We ran PBE on TaSiCSn (Pmm2) (under an applied pressure of 5 GPa) and found that its a-axis length is 2.962 angstrom, its b lattice parameter is 3.029 angstrom, its c is 7.314 angstrom, its ρ_calc is 8.600 g/cm^3, its mean distance to the closest neighbouring atom is 2.129 angstrom and its shortest Ta–X distance (X in the first shell) is 2.676 angstrom.

We ran PBEsol on Ga2B2N3P (Amm2) and found that its a-axis length is 3.011 angstrom, its b lattice parameter is 5.925 angstrom, its c is 9.057 angstrom, its ρ_calc is 4.810 g/cm^3 and its mean distance to the closest neighbouring atom is 1.758 angstrom.

We ran PBE on Hf3Ti2N5 (R-3m) and found that its mean atomic volume is 10.9 A^3/atom.

When NiAuMg2 (P4/mmm) (+1% biaxial strain in the (110) plane, other dimensions held) is calculated with PBE, the mean distance to the closest neighbouring atom is 2.782 angstrom, the shortest Mg–X distance (X in the first shell) is 2.782 angstrom and the maximum first-shell Mg–neighbour separation r_max is 3.349 angstrom.

When Ru2GeSi (Pmn2_1) (-0.5% equibiaxial strain in (001)) is calculated with PBEsol, the mean atomic volume is 13.8 A^3/atom.

We ran AM05 on cubic Cs2ZrI6 (-0.8% equibiaxial strain in (001)) and found that its theoretical direct gap Eg,dir is 1.658 eV.

We ran PBE+D3(BJ) on Mo2V2S5Se3 (P3m1) (-0.8% uniaxial strain parallel to [1-100]) and found that its net magnetic moment μ is 0.14 μ_B/atom.

We ran PBE on CuCo2InO4 (C2/m) (+2% biaxial strain in the (001) plane) and found that its electronic density of states near the Fermi level (within about 0.2 eV) is 0.485 states/eV per atom, its ΔE vs. the undeformed cell is 7.219 meV atom⁻¹ and its average of the two in-plane principal stresses (tension taken as positive) is 4.594 GPa.

We ran PET-OMat-S (machine-learned potential) on HfGe5N8 (I-4) and found that its elastic constant C11 is 185.2 GPa, its elastic constant C12 is 189.5 GPa, its elastic constant C13 is 133.7 GPa, its elastic constant C33 is 199.2 GPa and its elastic constant C44 is 94.74 GPa.

When Mg2Ge2N3Cl3 (R3) (+2.4% equibiaxial strain in (10-10)) is calculated with PBEsol, the mean atomic volume is 15.7 A^3/atom.

We ran PBE on ScAlN2 (R-3m) (+1.2% equibiaxial strain in (10-10)) (remark: doubtful) and found that its CBM effective mass is 0.37 m₀.

We ran PBEsol on TiWO5 (I4mm) (under an applied pressure of 8 GPa) (remark: doubtful) and found that its mh* (harmonic average over directions) is 1.396 m₀.